First-principles data

r2SCAN+U predicts that monoclinic TlCa₅Co₂(SeO₃)₈ (space group P2/c, No. 13) has an enthalpy of formation of -1.71 eV per atom.
GGA-PBEsol predicts that monoclinic Hf₁₅Ti₄₇TaSi (space group Pm, No. 6) (compare: mixture) has a volume calculated with the PBEsol functional of 17.81 A^3/atom and a PBEsol formation energy of 0.010 eV per atom.
r²SCAN predicts that the (210) surface of Ta3Ge (space group I-4) has a surface energy of 2.47 J/m².
r2SCAN+rVV10 gives triclinic SrPmCdF₇ (space group P1̄, No. 2) (remark: 4f levels left out) a calculated Eg of 4.54 eV.
r2SCAN+rVV10 predicts that LiAgSiS3 (space group C2221) has a mass density of 3.28 g cm⁻³, a formation energy with respect to competing phases of 10 meV atom⁻¹ and a cohesive energy of the solid of 3.96 eV per atom.
HSE predicts that triclinic GdAg₈CuHg₁₄Ga₈S₃₂ (space group P1, No. 1) has a calculated Eg of 1.27 eV.
r²SCAN predicts that tetragonal Ti₂InBi (space group P4/nmm, No. 129) (spin-restricted) has a mass density of 7.28 g cm⁻³, a cohesive energy of the solid of 3.48 eV per atom and a DOS(EF) of 1.631 per eV per atom.
r²SCAN predicts that hexagonal TiTa₂S₆ (space group P6₃/mcm, No. 193) has an enthalpy of formation of -1.24 eV per atom.
r²SCAN gives a (0001) slab of rhombohedral CaCoZr₂O₆ (space group R3̄, No. 148) (on: cation) a H₂O adsorption energy at a metal or metalloid cation site of -0.86 eV, a NH₃ adsorption energy at a metal or metalloid cation site of -1.18 eV and a relative energy of adsorption ΔEad(H₂O) − ΔEad(NH₃) at a surface metal or metalloid ion of 0.32 eV.
r2SCAN+rVV10 predicts that MgBe3Te4 (space group P-4m2) has a volume of 24.9 A^3/atom.
r²SCAN gives tetragonal SrAl₃Ge (space group P4/mmm, No. 123) a modulus of rigidity (G) of 17 GPa and an elastic modulus (E) of 45 GPa.
r²SCAN predicts that a (100) slab of monoclinic IrAs₂ (iridium diarsenide) (space group P2/c, No. 13) (remark: may be polar) has a surface energy of 1.47 J/m².
r2SCAN+rVV10 predicts that a (101̄0) slab of CoSn-type PtTl has a surface energy of 1.12 J/m².
HSE06 with spin-orbit coupling where it matters, at 300 K predicts that triclinic Cd₂InGaGe₂N₆ (space group P1, No. 1) (carriers: electrons) has an electron density-of-states effective mass (HSE06) of 0.17 m_0.
HSE gives rhombohedral USc₆C₆ (space group R3̄, No. 148) a calculated Eg (direct) of 0.83 eV.
r2SCAN+rVV10 predicts that Li9La2Mg3As7 (space group P-6) has a bulk modulus B0 of 50 GPa.